Within r2SCAN, ZnO (P63mc) with P on 1.39% of the Zn sites (5.9×10²⁰ cm⁻³) (periodic array of neutral dopants, at the undoped r2SCAN lattice, site symmetry 3m) (remark: not checked against measurements) is found to have a mean bond distance between the phosphorus atom and its first neighbours of 1.568 Å, a d_min(P–NN) of 1.568 Å, a longest bond length around P of 1.569 Å, an off-site displacement of the phosphorus atom of 0.02 Å, an average bond length of the replaced host atom before doping of 1.973 Å and a mean lattice strain Δa/a on cell relaxation of 0.234 %.

β-Ga2O3 (space group C2/m) doped with 6.3×10²⁰ cm⁻³ P substituting for 1.67% of the Ga (neutral dopants in a periodic supercell, site with 4 O neighbours, lattice fixed at the undoped host's r2SCAN values, site symmetry m) was studied in r2SCAN (remark: not checked against measurements), where its mean bond distance between the phosphorus atom and its first neighbours equals 1.558 Å, its d_min(P–NN) equals 1.548 Å, its longest bond length around P equals 1.567 Å, its off-site displacement of the phosphorus atom equals 0.04 Å, its average bond length of the replaced host atom before doping equals 1.847 Å and its mean lattice strain Δa/a on cell relaxation equals 0.217 %.

P-doped γ-InSe (space group R3m), 6.25% P on the Se sublattice, 1.1×10²¹ cm⁻³ (bulk layered crystal, periodic array of neutral dopants, site beside 3 In (in its layer's lower half, along z), at the undoped r2SCAN+rVV10 lattice, site symmetry 3m) was studied in r2SCAN+rVV10 (remark: not checked against measurements; another form is close in energy, and other methods may prefer it), where its mean bond distance between the phosphorus atom and its first neighbours equals 2.505 Å, its off-site displacement of the phosphorus atom equals 0.02 Å, its average bond length of the replaced host atom before doping equals 2.645 Å, its mean lattice strain Δa/a on cell relaxation equals -0.378 %, its Δc/c upon cell relaxation equals -2.150 % and its lattice strain perpendicular to the c axis upon cell relaxation equals 0.508 %.